NiSiO3 in R-3, rhombohedral, ε = -2.25% along [0001], all other strain components zero
functional: WC
net spin moment: 0.40 μB per atom

Al3PtWTi in Amm2, orthorhombic, -2% uniaxial deformation along [010]
functional: r2SCAN
computed electronic band gap: 0.00 eV